AgZnPO4 in P21/c, Mn on Zn's site, in the growth that favours it most by r2SCAN with HSE06 band edges (remark: further charges may be stable) → energy of formation for net charge +1 with the electron chemical potential at the VBM -0.35 eV, energy of formation for net charge 0 with the electron chemical potential at the VBM 0.60 eV
BaTi2F10 in C2/c, Ta on Ti's site, in the growth that favours it most by r2SCAN with HSE06 band edges (remark: further charges may be stable; Its formation energy is below zero at every Fermi level, so either the crystal takes up this defect in bulk, or a competing phase that would limit it isn't listed) → energy of formation for net charge 0 with the electron chemical potential at the VBM -0.53 eV
orthorhombic Te₂SO₇ in Pmn2₁, Nb on the Te site, under the most favorable growth conditions for the defect by r2SCAN+rVV10 with HSE06 band edges (remark: further charges may be stable) → energy of formation for net charge +1 with the electron chemical potential at the VBM -1.64 eV, energy of formation for net charge 0 with the electron chemical potential at the VBM 1.63 eV, energy of formation for net charge -1 with the electron chemical potential at the VBM 4.46 eV, energy of formation for net charge -2 with the electron chemical potential at the VBM 7.94 eV, energy of formation for net charge -3 with the electron chemical potential at the VBM 11.30 eV
hexagonal Ba₃Te₂O₉ in P6₃/mmc, Tb on the Ba site, 2c site (1/3, 2/3, 0.25), most favorable growth conditions for the defect by r2SCAN with HSE06 band edges → energy of formation for net charge +1 with the electron chemical potential at the VBM -0.52 eV
cuspidine (Ca₄Si₂O₇F₂), O-on-F antisite, Wyckoff 4e, fractional coordinates (0.43, 0.51, 0.6), defect formation energy minimized over allowed chemical potentials by r2SCAN with HSE06 band edges → energy of formation for net charge +2 with the electron chemical potential at the VBM 1.19 eV, energy of formation for net charge +1 with the electron chemical potential at the VBM 0.74 eV, energy of formation for net charge 0 with the electron chemical potential at the VBM 1.76 eV, energy of formation for net charge -1 with the electron chemical potential at the VBM 3.47 eV
orthorhombic Ca₂PdO₄ in Pbam, Cl on the O site, 4g site (0.21, 0.05, 0), chemical potentials set by the decomposition products by r2SCAN with HSE06 band edges (remark: further charges may be stable) → energy of formation for net charge +1 with the electron chemical potential at the VBM 0.52 eV
tetragonal HfTiO₄ in I4₁/a, Hf-on-Ti antisite, under the most favorable growth conditions for the defect by r2SCAN with HSE06 band edges → energy of formation for net charge 0 with the electron chemical potential at the VBM 0.18 eV
orthorhombic Cd₄OS₃ in Pmn2₁, F on the O site, under the most favorable growth conditions for the defect by r2SCAN with HSE06 band edges → energy of formation for net charge 0 with the electron chemical potential at the VBM 0.49 eV
rhombohedral Li₈PbO₆ in R3̄, Pb-on-Li antisite, 6c site at fractional coordinates (0, 0, 0.35), growth optimized for forming this defect by r2SCAN with HSE06 band edges (remark: further charges may be stable) → energy of formation for net charge +1 with the electron chemical potential at the VBM -0.18 eV
cubic spinel ZnIn₂O₄, In-on-Zn antisite, under the most favorable growth conditions for the defect by r2SCAN with HSE06 band edges (remark: further charges may be stable; Its formation energy is below zero at every Fermi level, so either the crystal takes up this defect in bulk, or a competing phase that would limit it isn't listed) → energy of formation for net charge 0 with the electron chemical potential at the VBM -0.18 eV
Ho2Si4CN6 in P21/c, V on Ho's site, site 4e at 0.16 0.09 0.42, in the growth that favours it most by r2SCAN with HSE06 band edges → energy of formation for net charge +2 with the electron chemical potential at the VBM 0.07 eV
rhombohedral La₂MgGeO₆ in R3̄, Al on the Ge site, under the most favorable growth conditions for the defect by r2SCAN with HSE06 band edges → energy of formation for net charge 0 with the electron chemical potential at the VBM 1.31 eV, energy of formation for net charge -1 with the electron chemical potential at the VBM 2.20 eV